DFT results

a-InGaZnO4 (cooling rate 270 K/ps), In atom (neighbours O at 2.06, 2.11, 2.11, 2.17 and 2.20 Å; H at 2.06 Å; nearest metal Zn at 3.17 Å; 2.06 Å from the defect) at interstitial H (charge 0; as H on metal; nearest metals Zn at 1.7 Å, In at 2.1 Å, Ga at 2.7 Å, Zn at 2.8 Å and Ga at 3.0 Å) by DFT-r2SCAN (remark: a learned potential made the glass; the structure isn't a minimum in HSE06; this form is never the stable one in HSE06) => s contribution to the local spin moment in the PAW sphere -0.008 electrons, n_p↑ − n_p↓ within the atomic PAW sphere -0.002 electrons, d component of the site-projected spin magnetisation (PAW sphere) 0.019 electrons